Computed values

[r2SCAN meta-GGA] CaRhSn2 (Cmcm, no. 63): mean imaginary relative permittivity ε″ due to interband transitions in the 800–2500 nm range = 25.5, mean absorption cross section per unit volume of a small sphere in water at wavelengths from 700 to 1350 nm = 8.2 μm² per μm³, mean absorption cross section per unit volume of a small sphere in water at wavelengths from 400 to 700 nm = 17.6 μm² per μm³